DFT results

Calculations on Ca2ScPd4Ge3 (space group P-4m2) with MACE-MPA-0 (machine-learned potential) yield a lowest zone-center optical phonon frequency (negative if imaginary) of 47.85 cm⁻¹.